Simulation summary

Q: What does r2SCAN+rVV10 give for CrCoS₂Br₂ (P2₁/m)?
A: The electron effective mass is 0.68 m_e.

Q: What does mBEEF give for a thin (010)-oriented layer of MgSiPAs (thickness ≈ 8 Å, indexed as {110} in the underlying tetragonal cell, Sb substituted for the outermost As)?
A: The electron affinity is 4.35 eV.

Q: What does r2SCAN meta-GGA give for the CuNi₆Fe₅(010) surface (Cmmm) (15.8 Å slab)?
A: The work function is 4.67 eV.

Q: What does TM give for a free-standing 2D crystal of BiSbTe₃ (Pmn2₁) (1-layer)?
A: The hole mass (harmonic mean over directions) is 0.611 m_e.

Q: What does MS0 give for neutral interstitial sodium in Bi₂RuNaO₆ (R3) (30-atom cell, μi = μi(pure element)) (remark: doubtful: it includes the strain energy of another functional's geometry)?
A: The formation energy is -0.51 eV.

Task: estimate the HSE06 hybrid DFT result for Ga₆P₅Sb (Cm).
Answer: formation energy -0.30 eV/atom

Q: What does DFT-LDA give for the PoGa₂Se₄(100) surface (I4/m) (11.3 Å slab)?
A: The electron affinity is 4.80 eV.

Q: What does r2SCAN+D3(BJ) give for Nb2Mo3Se10 (Cm)?
A: The mean spacing of the layers is 6.398 Å.

Task: estimate the DFT (PBEsol) result for ruthenium-site cobalt in Ga₂Ru (Fddd) (sublattice concentration 1/16) (remark: doubtful: the moment doesn't fit the electron count, so bands are partly filled on this k-mesh).
Answer: net spin moment of the cell 0.819 μB and largest spin moment on one atom 0.389 μB

Task: estimate the LDA (VWN) result for Pt₅Rh₄ (I4/mmm).
Answer: density of states within about 0.4 eV of the Fermi level 1.627 states/eV per atom

Task: estimate the r2SCAN meta-GGA result for the (100) surface of AgCd2GaO4 (I-42m) (12.8 Å film).
Answer: electron affinity 6.33 eV

Q: What does HSE06 hybrid DFT give for Sn₂Si₄CGe₅ (R3)?
A: The bulk modulus is 81 GPa.